Calculated properties

optB88-vdW predicts that the neutral As vacancy (site 3 of 3) in orthorhombic Al<sub>7</sub>P<sub>2</sub>As<sub>5</sub> in Imm2, #44 (pure-element reservoirs, 28-atom supercell) (remark: doubtful: it includes the strain energy of another functional's geometry) has an E<sub>f</sub> of 3.8 eV. HSE06 hybrid DFT gives the hexagonal Y<sub>2</sub>RhGa<sub>3</sub>(10-10) surface in P6<sub>3</sub>/mmc, #194 (9.4 Å thin film) (remark: doubtful: it includes the strain energy of another functional's geometry) a surface energy per unit area of 1.1 J/m^2.